A freestanding sheet of Nb<sub>2</sub>WS<sub>6</sub> [C2/m] (layer number N = 1) was studied in r2SCAN-L, where its work function equals 5.5 eV.